Computed values

ZrMoWO8 [Cm], +1.5% uniaxial strain parallel to [010]
functional: GW (G₀W₀@HSE06)
calculated smallest direct gap: 5.066 eV

ZrTe3 (zirconium tritelluride) [Cmcm], at p = 4.5 GPa
functional: HSE06+D3(BJ)
calculated band gap: 0.00 eV
experiment: ZrTe3 (monoclinic, P21/m) at ambient pressure: band gap 0 eV (a metal, no gap)

orthorhombic BTO, shear strain of +1.5% between the [010] and [100] directions
functional: DFT-PBEsol
remark: doubtful
hole mass (harmonic mean over directions): 1.205 m_e

Cu2ZnSiSe4 (copper zinc silicon selenide) [Pmn21]
functional: DFT-PBEsol
calculated smallest direct gap: 0.486 eV
experiment: smallest direct gap 2.35 eV (wurtz-stannite, 300 K)

YLa3O6 [R-3]
functional: DFT-r2SCAN
elastic constant C33: 112.0 GPa
elastic constant C44: 45.55 GPa
Poisson's ratio (Hill average): 0.277
longitudinal speed of sound in a polycrystal: 5.398 km/s
transverse speed of sound in a polycrystal: 2.996 km/s
elastic Debye temperature: 381.7 K

SrFeVF7 [C2]
functional: PBE+U
volume: 13.9 Å³/atom

WZr2Mo2C5 [R3m]
functional: PET-OMAD-S (machine-learned potential)
formation energy: -0.33 eV/atom

NaHgPS4 [I-4]
functional: DFT-HSE06
volume: 27.0 Å³/atom

Sn3Sb [I-42d]
functional: DFT-PBEsol
lowest optical phonon at the zone centre (negative if imaginary): 24.55 cm⁻¹

Mn3Fe2Co3 [Pmm2]
functional: DFT-PBEsol
remark: doubtful
lattice constant a: 2.445 Å
lattice constant b: 3.903 Å
lattice constant c: 8.503 Å
density: 9.279 g/cm³
mean distance to the nearest neighbour: 2.402 Å

Ni5Si [Cmmm]
functional: DFT-PBEsol
longest distance from Si to its first shell of neighbours: 2.469 Å

MnIr3 [Cmcm]
functional: vdW-DF2
magnetic moment: 0.00 μB/atom